Task: estimate the ωB97X-D3(BJ) result for gaseous IrH(CO)3⁺ (doublet, cation of: tricarbonylhydridoiridium).
Answer: ∠(C–Ir–H)_max 180 °